Simulation summary

According to DFT (LDA), Au2Cr [I4/mmm] (+1.2% uniaxial deformation along [001]) (remark: doubtful) has a magnetocrystalline anisotropy energy (positive for an easy axis) of -0.030 meV per atom and a MAE per unit volume (positive for easy-axis anisotropy) of -0.307 MJ/m³.
According to r2SCAN+D3(BJ), Si2H7N3O2 [P-1] (remark: doubtful) has a hole conductivity effective mass (directional harmonic mean) of 7.579 m₀.
According to MACE-MPA-0 (machine-learned potential), Hg2Zn2SeTe3 [Cm] has a lowest q = 0 optical phonon frequency ν_opt (minus sign if imaginary) of 21.60 cm⁻¹.
At the DFT-r2SCAN level, BePbN2 [I-42d] shows a theoretical minimum direct band gap of 0.506 eV.
According to DFT-PBEsol, Na2GeN2 [C2/m] has a polycrystalline shear modulus in the Voigt-Reuss-Hill approximation of 14.26 GPa, a Hill-averaged Young's modulus of 38.24 GPa, a Poisson's ratio (Voigt–Reuss–Hill average) of 0.341, a speed of sound (longitudinal, polycrystalline) of 4.430 km/s and a v_t (polycrystal) of 2.177 km/s.
At the PBEsol+D3(BJ) level, B2Cl3I3 [P-6] shows an effective mass of electrons of 1.87 m₀.
At the SevenNet-l3i5 (machine-learned potential) level, GaMoOF2 [P4/mmm] (remark: without LO-TO splitting) shows a highest optical phonon frequency at Γ of 388 cm⁻¹.
At the MACE-MPA-0 (machine-learned potential) level, V3PtN [Pm-3m] shows a ΔH_f of -0.9 eV per atom.